Simulation summary

We ran DFT-PBEsol on Rh<sub>2</sub>NpGe<sub>2</sub> (space group No. 139) and found that its mean atomic volume is 17.1 Å³/atom. We ran AM05 on GaYF<sub>6</sub> (space group No. 225) and found that its enthalpy of formation is -3.34 eV/atom.